DFT results

At the r²SCAN+rVV10 level, the band of the skeletal bend at C bonded to O and W (mixed with the skeletal bend at W bonded to four C and four Ru; the lower in wavenumber of 2 such; 2 modes per cell) at the reacting site after the step W(CO)5* → W(CO)4* + CO* (earlier: W(CO)6 dissociates at its bond to CO) on bare Ru(0001) (1.0 nm² cell) (remark: such values missed their lab check in r2SCAN+rVV10; the product may have lower forms) shows a minimum harmonic wavenumber among the band's modes of 367 cm-1 and a highest harmonic frequency in the band of 394 cm-1.

According to r²SCAN+rVV10, the band of the N-C stretch of CH2 bonded to C and N (mixed with the N-C stretch of CH3 bonded to N; the higher in wavenumber of 2 such; 3 modes per cell) at the reacting site after the step Si-H* + Hf(NEtMe)4 → Si-Hf(NEtMe)3* + HNEtMe on H/Si(100)-(2×1) at 1 ML coverage (one H on each dimerized Si) (cell area 1.2 nm²) (remark: the product may have lower forms) has a minimum harmonic wavenumber among the band's modes of 1175 cm-1 and a highest harmonic frequency in the band of 1194 cm-1.

At the r²SCAN+rVV10 level, the band of the bend of OH bonded to Si (mixed with the Si-O stretch of OH bonded to Si; motion of the slab's own bonds; 5 modes per cell) at the reacting site after the step O-SiMe3* + Al2Me6 → O-Al2Me5* + SiMe4 (earlier: SiMe3(NMe2) binds at O-H and loses NMe2 as HNMe2) on α-cristobalite SiO2(101) with 4.9 single silanols per nm² (1.6 nm² cell) (remark: such values missed their lab check in r2SCAN+rVV10; the product may have lower forms) shows a minimum harmonic wavenumber among the band's modes of 844 cm-1, a highest harmonic frequency in the band of 906 cm-1, a harmonic frequency ω seen with the IR field perpendicular to the surface plane of 893 cm-1 and a harmonic frequency ω as probed by a surface-parallel IR field of 872 cm-1.

According to r²SCAN+rVV10, the band of the rock of CH3 bonded to C (mixed with the rock of CH3 bonded to N; the higher in wavenumber of 2 such; 2 modes per cell) at the reacting site before the step N-Hf(NH2)(NEtMe)2* + NH3 → N-Hf(NH2)2(NEtMe)* + HNEtMe (earlier: Hf(NEtMe)4 binds at N-H and loses NEtMe as HNEtMe, then NH3 replaces the grafted group's NEtMe with NH2, releasing HNEtMe) on β-Si3N4(0001) with 6.0 NH2 and 6.0 NH per nm² (1.5 nm² cell) (remark: such values missed their lab check in r2SCAN+rVV10) has a minimum harmonic wavenumber among the band's modes of 1086 cm-1 and a highest harmonic frequency in the band of 1096 cm-1.

According to r²SCAN+rVV10, the band of the Ir-O stretch of O bonded to Ir and Ru (2 modes per cell) at the reacting site after the step RuO4 → RuO3* + O* on bare Ir(111) (1.0 nm² cell) (remark: such values missed their lab check in r2SCAN+rVV10; the product may have lower forms) has a minimum harmonic wavenumber among the band's modes of 479 cm-1 and a highest harmonic frequency in the band of 490 cm-1.

At the r²SCAN+rVV10 level, the band of the antisymmetric Ti-O stretch of OH bonded to three Ti (8 modes per cell) on TiN(111) with one monolayer of O continuing the lattice at the next N sites, every third O carrying H (cell area 0.9 nm²) (remark: such values missed their lab check in r2SCAN+rVV10; an idealized termination) shows a minimum harmonic wavenumber among the band's modes of 348 cm-1 and a highest harmonic frequency in the band of 356 cm-1.

At the r²SCAN+rVV10 level, the band of the torsion of CH3 bonded to N (mixed with the skeletal bend at Hf bonded to three N and two O; 3 modes per cell) at the reacting site after the step O-H* + Hf(NMe2)4 → O-Hf(NMe2)3* + HNMe2 on AlN(10-10), with one OH on each top Al and one H on each top N (0.9 nm² cell) (remark: noisy force constants; the product may have lower forms; less sure, as it couples to atoms that were held) shows a minimum harmonic wavenumber among the band's modes of 307 cm-1, a highest harmonic frequency in the band of 336 cm-1, a harmonic frequency ω seen with the IR field perpendicular to the surface plane of 315 cm-1 and a harmonic frequency ω as probed by a surface-parallel IR field of 334 cm-1.

According to r²SCAN+rVV10, the band of the rock of CH3 bonded to N (the highest in wavenumber of 3 such; 3 modes per cell) at the reacting site after the step O-H* + Hf(NMe2)4 → O-Hf(NMe2)3* + HNMe2 on hydroxylated MgO(111), with 13.1 bridging OH per nm² (0.9 nm² cell) (remark: such values missed their lab check in r2SCAN+rVV10; the product may have lower forms) has a minimum harmonic wavenumber among the band's modes of 1257 cm-1 and a highest harmonic frequency in the band of 1261 cm-1.

At the r²SCAN+rVV10 level, the band of the umbrella of CH3 bonded to Si (3 modes per cell) at the reacting site after the step N-H* + SiMe3(NMe2) → N-SiMe3* + HNMe2 on GaN(10-10) with 1 ML NH2 atop surface Ga and 1 ML H atop surface N (one per site) (cell area 1.0 nm²) (remark: the product may have lower forms) shows a minimum harmonic wavenumber among the band's modes of 1259 cm-1 and a highest harmonic frequency in the band of 1271 cm-1.

According to r²SCAN+rVV10, the band of the symmetric Rh-C stretch of CH bonded to two C and Rh (mixed with the skeletal bend at CH bonded to two C and Rh; 2 modes per cell) at the reacting site before the step C5H5* + H* → CpH (earlier: CpH dissociates at a bond to H) on uncovered (111) face of rhodium (cell area 1.0 nm²) (remark: such values missed their lab check in r2SCAN+rVV10) has a minimum harmonic wavenumber among the band's modes of 355 cm-1 and a highest harmonic frequency in the band of 375 cm-1.

At the r²SCAN+rVV10 level, the band of the Si-O stretch of OH bonded to Si (the lower in wavenumber of 2 such; 10 modes per cell) at the reacting site before the step O-H* + HfCl4 → O-HfCl3* + HCl on OH-functionalized 4H-SiC(0001) with one group per top-layer Si atom (cell area 1.0 nm²) (remark: an idealized termination) shows a minimum harmonic wavenumber among the band's modes of 839 cm-1 and a highest harmonic frequency in the band of 867 cm-1.

At the r²SCAN+rVV10 level, the band of the rock of CH3 bonded to Si (mixed with the bend of OH bonded to two Al; the 2nd highest in wavenumber of 3 such; 2 modes per cell) at the reacting site after the step O-H* + O-SiMe2(NMe2)* → (O)2SiMe2* + HNMe2 (earlier: SiMe2(NMe2)2 binds at O-H and loses NMe2 as HNMe2) on hydroxylated α-Al2O3(0001), with 15.3 bridging OH per nm² (1.4 nm² cell) (remark: such values missed their lab check in r2SCAN+rVV10; the product may have lower forms) shows a minimum harmonic wavenumber among the band's modes of 787 cm-1, a highest harmonic frequency in the band of 808 cm-1, a harmonic frequency ω seen with the IR field perpendicular to the surface plane of 789 cm-1 and a harmonic frequency ω as probed by a surface-parallel IR field of 803 cm-1.